Calculated properties

crystal & system & method & remark & XPS chemical shift of Hf 4f7/2 from the substrate component [eV] \\
\hline
hydroxylated monoclinic HfO2(-111), with 2.3 terminal OH and 2.3 bridging OH per nm² & surface Hf atom (bonded to 6 O, and to O of the adsorbate; 1.6 Å below the adsorbate-free surface's top heavy atom) beside the adsorbed product of the step O-GaEt2* + H2O → O-GaEt(OH)* + C2H6 (earlier: GaEt3 binds at O-H and loses Et as C2H6), coverage 0.76 per nm² & PBEsol ΔSCF on r²SCAN+rVV10 geometries & its lab check passed, but had no case like this; the product may have lower forms; less sure for a transition metal in a compound & 0.14 \\